First-principles data

1. Hf3O (P6_322): r²SCAN mean imaginary dielectric constant ε₂ due to interband transitions at wavelengths of 800 to 2500 nm 27
2. Ca3Zn2Sb4 (C2/m): r2SCAN+rVV10 mean imaginary dielectric constant ε₂ due to interband transitions at wavelengths of 800 to 2500 nm 3.0
3. LaMg2Ag2Sn2 (R-3m): r²SCAN mean imaginary dielectric constant ε₂ due to interband transitions at wavelengths of 800 to 2500 nm 13
4. La2PdZn4Si3 (P-4m2): r²SCAN mean imaginary dielectric constant ε₂ due to interband transitions at wavelengths of 800 to 2500 nm 27
5. YTa6C3S6 (C2/m): r²SCAN mean imaginary dielectric constant ε₂ due to interband transitions at wavelengths of 800 to 2500 nm 11
6. Sc4MgC2Te (P-6m2): r²SCAN mean imaginary dielectric constant ε₂ due to interband transitions at wavelengths of 800 to 2500 nm 30
7. CuAu2Zn3 (Cmmm): r²SCAN mean imaginary dielectric constant ε₂ due to interband transitions at wavelengths of 800 to 2500 nm 19
8. CuAg2 (I4/mmm): r²SCAN mean imaginary dielectric constant ε₂ due to interband transitions at wavelengths of 800 to 2500 nm 6.8
9. Ca2IrIn3 (P6_3/mmc): r²SCAN mean imaginary dielectric constant ε₂ due to interband transitions at wavelengths of 800 to 2500 nm 23
10. Ta5Ga2Sn (I4/mcm): r²SCAN mean imaginary dielectric constant ε₂ due to interband transitions at wavelengths of 800 to 2500 nm 31
11. La5Pt6 (Cmmm): r²SCAN mean imaginary dielectric constant ε₂ due to interband transitions at wavelengths of 800 to 2500 nm 20
12. La2Al3Ge4 (Cmce): r²SCAN mean imaginary dielectric constant ε₂ due to interband transitions at wavelengths of 800 to 2500 nm 39